DFT results

Mg$_{2}$NbN$_{3}$ (C2/c) | HSE06 | enthalpy of formation: -1.09 eV per atom